YGaV2O8 in No. 82 by SevenNet-0 (machine-learned potential) (remark: without LO-TO splitting) => maximum zone-center phonon frequency (no LO-TO splitting) 797 cm-1
Ti2GeSi3 in P4/mmm by DFT-HSE06 => calculated band gap 0.00 eV